Crystal	Case	Theory	Remark	Molecular E_ads, negative for exothermic adsorption [eV]
amorphous SiO2 with 4.1 OH/nm²	tricarbonyl(2,3-dimethylbutadiene)ruthenium adsorbed on a full inhibitor layer of bis(dimethylamino)dimethylsilane (bound by SiMe2(NMe2)2 + H* → SiC4H12N* + C2H7N; 2.1 per nm²), 1.45 nm² supercell	HSE06-D3(BJ)//r2SCAN+rVV10	not checked against measurements; one patch of a glass that a learned potential made; the slab has a lower form	-0.77